Task: estimate the r2SCAN+rVV10 result for a lone Ru adatom on the Al-alloyed Cu(100) surface, with Al in 25% of top-layer sites (remark: the added element's arrangement is assumed).
Answer: ΔE for adatom–surface atom exchange -0.500 eV

Q: What does RPBE ΔSCF on r2SCAN+rVV10 geometries give for a C atom (in C10H9ClHf; bonded to H, 2 C and Hf, and to W of the surface; one of 2 alike) of reacted HfCp2Cl2 (split into C10H9ClHf (on W), H (on W) and Cl (on W)) on bare W(110) slab (coverage 0.88 per nm²) (remark: its lab check passed, but had no case like this; other products may be lower)?
A: The C 1s binding energy (referenced to the Fermi level, calibrated to one measured line) is 284.73 eV.

Task: estimate the transition-state theory on rev-vdW-DF2//r2SCAN+rVV10 (no better than guessing on published processes) result for the initial uptake of tetrakis(dimethylamido)molybdenum after the inhibitor acetylacetone (enol) (100 Pa; a full layer wherever it stays) on bare W(110) versus amorphous Si3N4 with 4.3 NH2 and 4.3 NH per nm² (precursor at 10 Pa) (remark: this method missed its lab check on sticking probabilities; first steps on ideal surfaces, not a film's selectivity; one patch of a glass that a learned potential made; the reference surface relaxed to a lower form; the slab has a lower form; this approach missed its lab check on selectivity).
Answer: base-10 logarithm of the uptake rate on W(110) relative to Si3N4 at 150 °C -16.7, base-10 logarithm of the uptake rate on W(110) relative to Si3N4 at 250 °C -14.2 and base-10 logarithm of the uptake rate on W(110) relative to Si3N4 at 350 °C -12.4

Task: estimate the HSE06 (relaxed in HSE06) result for interstitial H in amorphous InGaZnO4 of low density (5.24 g/cm³) (29 sampled sites that can trap electrons, Fermi level at the conduction band minimum) (remark: a learned potential made the glass).
Answer: percentage of sites whose stable charge state is +1 93 % and percentage of sites whose stable charge state is -1 7 %

Task: estimate the RPBE on r2SCAN+rVV10 geometries result for a shorted capacitor of polar (Pca21) Hf0.5Zr0.5O2 (001) between Mo(110) electrodes (8 cation planes thick, ordered alloy, bcc Mo strained to fit the film, abrupt single-domain model, polarization counted from cubic fluorite, with La in place of all the outermost cations and 1/2 O removed for each outermost cation at its top interface, at the top electrode) (remark: the same calculation in r2SCAN+rVV10 missed its lab check; includes any change in the interface's bonding).
Answer: change in electron Schottky barrier height on polarization reversal (P away from minus toward the electrode) 0.70 eV

Task: estimate the r2SCAN+rVV10 result for the reaction HfCl4 → HfCl3* + Cl* on amorphous Al2O3 with 7.2×10¹⁴ OH/cm² (1.11 nm² cell) (remark: not checked against measurements; one patch of a glass that a learned potential made; other bonds change too; the product is barely a minimum; the slab has a lower form).
Answer: reaction energy with the products still adsorbed, referenced to the separated reactants -2.44 eV

Task: estimate the ωB97M-V//ωB97X-D3(BJ) result for the gas-phase dissociative ionization e⁻ + C2HF5 → C2F5 + H⁺ + 2 e⁻ (parent molecule: pentafluoroethane).
Answer: minimum energy thermochemically required for the reaction at 0 K 17.82 eV

Task: estimate the r²SCAN result for polar orthorhombic (Pca21) HfO2 with Sr on 3.12% of the cation sites and compensating vacancies on 1.56% of the O sites (clamped to the polar phase's (001) plane at +1% biaxial strain, in its own lowest orientation, one quasi-random Hf31SrO63 cell) (remark: not checked against measurements).
Answer: shortest pseudocubic lattice parameter 5.017 Å, second-longest pseudocubic lattice parameter 5.086 Å and max(apc, bpc, cpc) 5.312 Å

Task: estimate the rev-vdW-DF2//r2SCAN+rVV10 result for the reaction Si-H* + HfCp2Cl2 → Si-Hf(C5H5)Cl2* + CpH (HfCp2Cl2 = dichlorobis(cyclopentadienyl)hafnium) on Si(100)-(2×1):H with one H per dimer atom (1.18 nm² cell) (remark: r2SCAN+rVV10 missed its lab check on barriers).
Answer: Ea from the adsorbed state 2.00 eV and apparent activation energy relative to the separated reactants 1.47 eV

Q: What does unimolecular rate theory on PBE0-D3(BJ) give for gaseous Mo(CH2CHCH2)4 (10 Pa in 100 Pa of N2) (remark: the same calculation in ωB97M-V missed its lab check on main-group rates)?
A: The upper bound on the total one-step unimolecular decomposition rate constant, as log10(k/s⁻¹), at 100 °C is -3.6, the upper bound on the total one-step unimolecular decomposition rate constant, as log10(k/s⁻¹), at 200 °C is 1.8, the upper bound on the total one-step unimolecular decomposition rate constant, as log10(k/s⁻¹), at 300 °C is 5.1, the upper bound on the total one-step unimolecular decomposition rate constant, as log10(k/s⁻¹), at 400 °C is 6.3 and the temperature for an upper-limit total one-step unimolecular decomposition rate of 0.01 s⁻¹ is 125 °C.

Q: What does optB88-vdW//r2SCAN+rVV10 give for the reaction [C2H3O2]* + MoOCl4 → Cl* + [C2H3O2]MoOCl3* at a full inhibitor layer of acetic acid (bound by AcOH → C2H3O2* + ½ H2; 5.6 per nm²) on bare TiN(100) surface (1.78 nm² cell) (remark: not checked against measurements; an unconfirmed saddle; the adsorbed precursor is ionized, so this holds only at about one per cell)?
A: The Ea from the adsorbed state is 2.20 eV.

Q: What does GGA-PBEsol give for diffusion of interstitial Ca in low quartz (SiO2) (path: the lowest for long-range travel along one line, charge +2) (remark: not checked against measurements)?
A: The diffusion barrier is 0.18 eV, the pressure derivative of the migration barrier, dE_m/dP is 1.7 Å^3, the slope of migration energy vs. tensile biaxial strain in the (001) plane is -18 meV/%, the minimum strain derivative of the migration barrier over orientations, uniaxial stress along [100] (tensile strain positive) is -47 meV/% and the maximum strain derivative of the migration barrier over orientations, uniaxial stress along [100] (tensile strain positive) is 12 meV/%.

Task: estimate the r2SCAN+rVV10 on rescaled r2SCAN geometries result for the P interstitial in NiAl (Pm-3m) (most stable site, P taken from PH3 with release of H2) (remark: not checked against measurements).
Answer: heat of solution without zero-point correction 4.18 eV and solution energy with zero-point vibrational energy (ZPVE) evaluated at the r2SCAN level 4.02 eV

Q: What does harmonic transition-state theory on RPBE//rev-vdW-DF2 give for the reaction Mo(CH2CHCH2)(Cp)* → Mo(Cp)* + CH2CHCH2* on Mo(110)?
A: The log10(k1/s⁻¹), forward step, T = 200 °C is 8.2, the log10(k1/s⁻¹), forward step, T = 300 °C is 9.1, the log10(k1/s⁻¹), forward step, T = 400 °C is 9.7 and the log10(k_rev/s⁻¹) at 300 °C, per site at unit coverages is 9.5.

Q: What does r2SCAN+rVV10 give for SiMe2(NMe2)2 adsorbed on hydroxylated anatase TiO2(001), with 4.7 terminal OH per nm² (coverage 0.78 per nm², intact) (remark: the real surface's reconstruction is left out; at best metastable, as a reacted form is lower in r2SCAN+rVV10)?
A: The surface distortion energy is 0.74 eV, the molecular deformation energy on adsorption is 0.34 eV, the interaction energy of the strained adsorbate and surface in the distortion/interaction analysis is -2.05 eV and the dispersion component of the adsorption energy from the nonlocal correlation functional is -0.62 eV.

Task: estimate the ωB97X-D3(BJ) result for an intermediate in the gas-phase formation of AlHF2 and AlH2F from AlF3 and AlH3 via ligand exchange (singlet, with both the old and the new bonds).
Answer: entropy with respect to the infinitely separated reactants (298 K, 1 bar) -139.4 J/(mol K), Al-Al bond length, additional bond between the reaction partners 2.66 Å, additional inter-reactant Al–Al bond order (Mayer) 0.21 and overall charge on the first reactant's atoms by Hirshfeld (stockholder) partitioning -0.10 e

Task: estimate the r2SCAN+rVV10 result for the reaction Si-N + H2O → Si-OH + H-N of one molecule with one Si-N bond in amorphous SiOCN containing 11 atomic percent hydrogen (modeled as Si40O40N18C10H14) (at one 1.72 Å bond picked as typical, with the attacked Si bonded to 2 O and 2 N, and the leaving N to 3 Si at angles of 122° and 127° to the bond) (remark: this method missed its lab check on reaction energies; the glass is a bond-switching model; the attacked bond doesn't fully break).
Answer: reaction free energy ΔG (T = 25 °C, p = 1 bar for each gas) 1.57 eV, reaction free energy ΔG (T = 400 °C, p = 1 bar for each gas) 2.19 eV and reaction free energy ΔG (T = 900 °C, p = 1 bar for each gas) 2.98 eV

Task: estimate the optB88-vdW//rev-vdW-DF2 result for atomic O adsorbed on Ni(111) (remark: the same calculation in rev-vdW-DF2 missed its lab check).
Answer: energy of formation from H2O(g) and H2(g) -0.11 eV

Task: estimate the ωB97M-V//ωB97X-D3(BJ) result for the gas-phase dissociation Cu(acac)(OH2)⁻ (in loosely held pieces) → Cu(acac)⁻ + H2O (acac: acetylacetonato) (remark: not checked against measurements).
Answer: D(0 K) 0.48 eV

Q: What does r2SCAN+rVV10 give for wurtzite Al0.67Sc0.33N doped with 4.17% Y on the cation sites (stress-free, one quasi-random Al30Sc16Y2N48 cell)?
A: The crystallographic density is 3.499 g/cm3, the effective polar-mode frequency perpendicular to the c-axis is 598 cm^-1 and the effective polar phonon frequency along c is 473 cm^-1.

Task: estimate the PBEsol + Boltzmann transport result for fcc aluminum (111) surface with 3.6 oxygen atoms per square nanometer, deposited at random sites and annealed (mean of 2 samples, 111 Å² surface cell) (remark: the same calculation in r2SCAN missed its lab check; the samples are probably one ordered structure).
Answer: diffuse scattering fraction 1 - p (0 for specular scattering) 0.919 and resistivity increase due to surface scattering times film thickness, per surface, for thick films 8.21 μΩ cm nm

Task: estimate the r2SCAN ΔSCF on r2SCAN+rVV10 geometries result for an O atom (in CO; bonded to C) of reacted COS (split into CO (on Ir) and S (on Ir)) on bare Ir(111) slab (coverage 0.98 per nm²) (remark: its lab check passed, but had no case like this; other products may be lower).
Answer: O 1s binding energy (referenced to the Fermi level, calibrated to one measured line) 532.13 eV

Q: What does r²SCAN give for layered hexagonal (held flat) Al0.75Sc0.25N with Y on 16.7% of the cation sites (clamped to the wurtzite phase's (0001) plane at -3% biaxial strain, one quasi-random Al28Sc12Y8N48 cell) (remark: not checked against measurements)?
A: The energy relative to the wz film is 433.3 meV per formula unit.

Q: What does LAK on r2SCAN geometries give for a Ga atom (bonded to 4 O; 3.72 Å from the defect) (the lower in coupling of 2 such) at an O vacancy (charge 0; the missing O was bonded to 3 In and 1 Ga; nearest metals In at 1.3 Å, Ga at 2.0 Å, In at 2.4 Å, In at 2.5 Å and Zn at 3.1 Å) in amorphous multicomponent oxide with In, Ga and Zn cations in a mole ratio of 1:2:1 (remark: such values missed their lab check; a learned potential made the glass; the sign means little, as η is near 1)?
A: The nuclear quadrupole coupling constant C_Q of ⁷¹Ga is 18.2 MHz.

Q: What does scalar-relativistic Hartree-Fock give for an isolated pair of neutral Ta and Os atoms (lowest electronic state found, relative to the separate atoms) (remark: not checked against measurements; lacks spin-orbit coupling, which matters here)?
A: The interatomic potential energy U(r) at r = 1.1 Å is 163.6 eV, the interatomic potential energy U(r) at r = 1.2 Å is 98.53 eV, the interatomic potential energy U(r) at r = 1.3 Å is 59.09 eV, the interatomic potential energy U(r) at r = 1.4 Å is 35.10 eV, the interatomic potential energy U(r) at r = 1.5 Å is 20.51 eV and the interatomic potential energy U(r) at r = 1.6 Å is 11.86 eV.

Q: What does HSE06 + Boltzmann transport with a constant relaxation time give for PdP3 (Im-3) (r2SCAN structure) (remark: the same calculation in r2SCAN missed its lab check on Hall coefficients for a constant mean free path)?
A: The low-field ordinary Hall constant at 295 K (positive if hole-like) is 4.79 ×10⁻¹⁰ m³/C.

Task: estimate the HSE06 ΔSCF result for a Si atom (bonded to 4 N at 1.71 to 1.78 Å; 5.9 Å from the defect's centre; 5.0 Å into the amorphous Si3N4 from the interface at the N face (000-1) of Al0.25Ga0.75N) at interstitial H (charge +1; 1.5 Å into the amorphous Si3N4 from the interface at the metal face (0001) of Al0.25Ga0.75N) in a stack of Si3N4/Al0.25Ga0.75N structure with polar interfaces (remark: atoms' shifts narrowly missed their lab check; one small model of the interface; the frozen core made Si's shifts 12% too large in test molecules).
Answer: EB(Si 2p, with defect) − EB(Si 2p, same atom without defect) 0.24 eV

Task: estimate the harmonic transition-state theory on optB88-vdW//rev-vdW-DF2 result for Al(CH2CHCH2)Cl2* dissociation to Al(CH2CHCH2)Cl* + Cl* on the CoAl(110) surface exposing both Al and Co (remark: the same calculation in rev-vdW-DF2 missed its lab check on barriers).
Answer: log10(k1/s⁻¹), forward step, T = 200 °C 10.8, log10(k1/s⁻¹), forward step, T = 300 °C 11.1, log10(k1/s⁻¹), forward step, T = 400 °C 11.3, log10(k_rev/s⁻¹) at 300 °C, per site at unit coverages 10.5 and log10 of the fraction of gas-phase collisions with the surface that lead to reaction at 300 °C 0.0

Task: estimate the r2SCAN+rVV10//rev-vdW-DF2 result for O2* decomposition into 2 O* over O-covered, Si-terminated tetragonal MoSi2(112) (12.1 O/nm² before reaction) (1.24 nm² cell) (remark: the same calculation in rev-vdW-DF2 missed its lab check on clean surfaces' barriers; the surface itself rearranges; the layer rearranges into a higher form than its reference, and a lower one may exist; the layer has a lower arrangement that the search missed; may include a further rebuilding of the surface; the path may rise further; only an estimate, as no saddle converged).
Answer: reverse activation energy relative to the separately adsorbed products 4.69 eV

Task: estimate the optB88-vdW//rev-vdW-DF2 result for scission of SiH2CH3* into SiHCH3* and H* on the (011) face of PtSi terminated by Si (axes b < a < c) (remark: the same calculation in rev-vdW-DF2 missed its lab check).
Answer: barrier height from the adsorbed reactant to the transition state 0.72 eV

Task: estimate the B2GP-PLYP-D3(BJ)//ωB97X-D3(BJ) result for the gas-phase ion-pair formation e⁻ + BH3(thf) → BH2(thf)⁺ + H⁻ + e⁻ (thf: tetrahydrofuran) (remark: not checked against measurements).
Answer: minimum energy thermochemically required for the reaction at 0 K 8.30 eV

Q: What does PBE0-D3(BJ)//ωB97X-D3(BJ) give for the gas-phase dissociative ionization e⁻ + Zn(OH)(Me-amd) → Zn(Me-amd)⁺ + OH + 2 e⁻ (Me-amd: N,N'-dimethylacetamidinato) (remark: not checked against measurements)?
A: The minimum energy thermochemically required for the reaction at 0 K is 10.67 eV.